Relaxed structures from a DFT study of the gas-phase ligand exchange Cu(iPr-amd) + Al(C2H5)3 → Cu(C2H5) + Al(iPr-amd)(C2H5)2; iPr-amd: N,N'-diisopropylacetamidinate

They can include metastable forms and fragments. Learned potentials proposed many of the starting structures.

A free molecule (1 Al, 12 C, 27 H and 2 N atoms, singlet), relaxed in ωB97X-D3(BJ):
42
pbc="F F F"
Al 0.333 -1.172 0.108
C 2.161 -1.597 0.699
H 2.114 -2.166 1.647
H 2.627 -2.294 -0.023
C 3.056 -0.361 0.88
H 2.627 0.344 1.611
H 3.164 0.199 -0.064
H 4.075 -0.608 1.229
C -0.965 -2.588 -0.313
H -0.541 -3.263 -1.08
H -1.097 -3.228 0.581
C -2.33 -2.061 -0.78
H -2.788 -1.402 -0.023
H -3.058 -2.863 -0.993
H -2.235 -1.457 -1.698
C -0.668 2.548 -0.181
H -0.254 3.016 -1.082
H -0.321 3.104 0.702
H -1.766 2.632 -0.219
C -0.28 1.099 -0.08
N -0.445 0.359 1.012
C -0.966 0.834 2.28
H -1.686 1.654 2.098
C 0.158 1.363 3.176
H 0.876 0.556 3.394
H 0.712 2.178 2.684
H -0.239 1.742 4.131
C -1.717 -0.313 2.955
H -2.132 -0.001 3.926
H -2.539 -0.672 2.319
H -1.031 -1.159 3.131
N 0.255 0.377 -1.06
C 0.555 0.84 -2.402
H 1.009 1.848 -2.353
C 1.588 -0.111 -3.005
H 1.866 0.199 -4.025
H 2.497 -0.144 -2.387
H 1.173 -1.131 -3.058
C -0.705 0.914 -3.269
H -0.467 1.277 -4.282
H -1.455 1.59 -2.83
H -1.162 -0.084 -3.356

The products' complex (1 Al, 14 C, 1 Cu, 32 H and 2 N atoms, singlet), relaxed in ωB97X-D3(BJ):
50
pbc="F F F"
Cu -0.389 -2.353 1.285
C -1.207 2.9 -0.879
H -2.182 2.992 -0.378
H -0.525 3.631 -0.422
H -1.331 3.149 -1.94
C -0.664 1.51 -0.693
N -0.467 0.942 0.491
C -0.852 1.499 1.778
H -1.045 2.58 1.659
C -2.133 0.827 2.277
H -1.958 -0.253 2.409
H -2.954 0.958 1.554
H -2.45 1.246 3.245
C 0.301 1.322 2.764
H 0.548 0.254 2.863
H 1.198 1.856 2.416
H 0.029 1.706 3.76
N -0.317 0.679 -1.672
C -0.231 1.01 -3.083
H -1.09 1.647 -3.366
C -0.327 -0.284 -3.889
H -1.271 -0.809 -3.676
H 0.508 -0.956 -3.629
H -0.277 -0.081 -4.969
C 1.064 1.766 -3.394
H 1.128 2.698 -2.81
H 1.127 2.025 -4.463
H 1.935 1.144 -3.133
Al 0.235 -0.635 -0.355
C -1.112 -2.175 -0.664
H -1.122 -3.237 -0.321
H -0.671 -2.298 -1.673
C -2.555 -1.661 -0.774
H -3.178 -2.288 -1.433
H -2.582 -0.634 -1.172
H -3.04 -1.635 0.214
C 0.247 -2.5 3.103
H -0.261 -1.763 3.753
H -0.072 -3.487 3.491
C 1.77 -2.368 3.266
H 2.105 -2.486 4.315
H 2.311 -3.125 2.672
H 2.142 -1.387 2.923
C 2.165 -0.968 -0.396
H 2.441 -1.795 0.28
H 2.426 -1.319 -1.414
C 2.986 0.285 -0.052
H 2.827 0.586 0.996
H 4.072 0.138 -0.185
H 2.697 1.148 -0.677
